Formula & Case & Theory & Remark & Result \\
\hline
OH-terminated amorphous SiO2 (4.1 OH nm⁻²) & reaction O-H* + MoO2Cl2 → O-MoO2Cl* + HCl at a full inhibitor layer of 1,2,4-triazole (bound by triazole + OH* → C2H2N3* + H2O; 3.4 per nm²), less one molecule per cell,, supercell area 1.45 nm², p_gas = 10 Pa & transition-state theory on HSE06-D3(BJ)//r²SCAN+rVV10 & not checked against measurements; one patch of a glass that a learned potential made; the slab has a lower form; with estimated vibrations & Arrhenius activation energy of the reaction from the adsorbed state (400 °C) 0.92 eV; log10 of the rate constant of the reaction from the adsorbed state in s⁻¹ (400 °C) 6.4; log10 of the reaction probability per collision (400 °C) -3.1 \\
amorphous Si3N4 with 4.3 NH2 and 4.3 NH per nm² & reaction [C2H3O2]* + HfCp2Cl2 → Cl* + [C2H3O2]Hf(C5H5)2Cl (HfCp2Cl2 = dichlorobis(cyclopentadienyl)hafnium) at a full inhibitor layer of acetic acid (bound by AcOH + NH2* → C2H3O2* + NH3; 4.3 per nm²), 1.16 nm² cell, gas at 10 Pa & transition-state theory on HSE06-D3(BJ)//r²SCAN+rVV10 & not checked against measurements; from a constrained structure, not a true saddle; its edge-sharing tetrahedra may be unusually reactive; one patch of a glass that a learned potential made; the slab has a lower form; with estimated vibrations & Arrhenius activation energy of the reaction from the adsorbed state (250 °C) 2.70 eV; log10 of the rate constant of the reaction from the adsorbed state in s⁻¹ (250 °C) -14.6; log10 of the reaction probability per collision (250 °C) -24.1 \\
bare Ru(0001) & reaction [C4H10O3P]H* + Hf(NEtMe)4 → [C4H10O3P]Hf(NEtMe)3* + HNEtMe (Hf(NEtMe)4 = tetrakis(ethylmethylamido)hafnium) at a full inhibitor layer of butylphosphonic acid (bound by BuPO3H2 → PC4H10O3* + ½ H2; 5.7 per nm²), 1.57 nm² cell, gas at 10 Pa & transition-state theory on r²SCAN+rVV10 & not checked against measurements; a lower path may exist; from a constrained structure, not a true saddle; the reference layer relaxed to a lower form; with estimated vibrations & Arrhenius activation energy of the reaction from the adsorbed state (250 °C) 6.78 eV; log10 of the prefactor of the reaction from the adsorbed state in s⁻¹ (250 °C) 9.7; log10 of the rate constant of the reaction from the adsorbed state in s⁻¹ (250 °C) -55.5; log10 of the reaction probability per collision (250 °C) -69.5 \\
OH-terminated amorphous HfO2 (6.7 OH nm⁻²) & reaction O-H* + Hf(NMe2)4 → O-Hf(NMe2)3* + HNMe2 (Hf(NMe2)4 = tetrakis(dimethylamido)hafnium) at a full inhibitor layer of pivalic acid (bound by tBuCOOH + OH* → C5H9O2* + H2O; 3.3 per nm²), supercell area 1.19 nm², p_gas = 10 Pa & transition-state theory on HSE06-D3(BJ)//r²SCAN+rVV10 & not checked against measurements; a surface atom is drawn up, over an unknown barrier; an unconfirmed saddle; one patch of a glass that a learned potential made; with estimated vibrations & Arrhenius activation energy of the reaction from the adsorbed state (250 °C) 2.56 eV; log10 of the rate constant of the reaction from the adsorbed state in s⁻¹ (250 °C) -14.7; log10 of the reverse rate constant in s⁻¹ (250 °C) 7.4; log10 of the reaction probability per collision (250 °C) -28.5 \\
OH-terminated amorphous Al2O3 (7.2 OH nm⁻²) & reaction C3H9OSi* + H2O → C3H10OSi + OH* at a full inhibitor layer of (dimethylamino)trimethylsilane (bound by SiMe3(NMe2) + H* → SiC3H9* + C2H7N; 2.7 per nm²), supercell area 1.11 nm², p_gas = 10 Pa & transition-state theory on optB88-vdW//r²SCAN+rVV10 & r2SCAN+rVV10 missed its lab check on layers' densities and losses; a higher saddle may lie on the way; one patch of a glass that a learned potential made; other bonds change too; the slab has a lower form & Arrhenius activation energy of the reaction from the adsorbed state (250 °C) 1.20 eV; log10 of the rate constant of the reaction from the adsorbed state in s⁻¹ (250 °C) 1.1; log10 of the reverse rate constant in s⁻¹ (250 °C) 5.7; log10 of the reaction probability per collision (250 °C) -8.8 \\
clean (110) surface of tungsten & reaction MoCl5 → MoCl4* + Cl* at a full inhibitor layer of diethyl sulfide (bound by Et2S → C2H5S* + C2H5*; 2.7 per nm²), supercell area 1.48 nm², p_gas = 10 Pa & transition-state theory on rev-vdW-DF2//r²SCAN+rVV10 & not checked against measurements; from a constrained structure, not a true saddle; the inhibitors move aside, over an unknown barrier; with estimated vibrations & Arrhenius activation energy of the reaction from the adsorbed state (400 °C) 0.77 eV; log10 of the rate constant of the reaction from the adsorbed state in s⁻¹ (400 °C) 7.4; log10 of the reverse rate constant in s⁻¹ (400 °C) 11.8; log10 of the forward rate per site in s⁻¹, ignoring the reverse reaction (400 °C) 4.1 \\
bare Cu(111) & reaction EtOH → OEt* + H* (by O-H scission; EtOH = ethanol), 0.88 nm² cell, gas at 10 Pa & transition-state theory on rev-vdW-DF2//r²SCAN+rVV10 & this method missed its lab check on sticking probabilities & Arrhenius activation energy of the reaction from the adsorbed state (250 °C) 0.99 eV; log10 of the rate constant of the reaction from the adsorbed state in s⁻¹ (250 °C) 3.4; log10 of the reverse rate constant in s⁻¹ (250 °C) 3.3; log10 of the reaction probability per collision (250 °C) -9.0 \\